DFT results

3C-SiC (space group F-43m), +3% biaxial strain in the (111) plane, other dimensions held; PBEsol+D3(BJ); calculated band gap 1.14 eV [measured: unstrained SiC (3C, F-43m): band gap = 2.2 eV (bulk)]
TaAlBa2O6 (space group Fm-3m), started as Fm-3m; GW (G₀W₀@PBE); calculated band gap 5.27 eV
CaSe2 (space group I4/mmm), +1% uniaxial strain along [001]; PBE+D3(BJ); mean transverse strain 0.002 %
HfSi2 (space group Immm); DFT-r2SCAN; energy of formation -0.29 eV per atom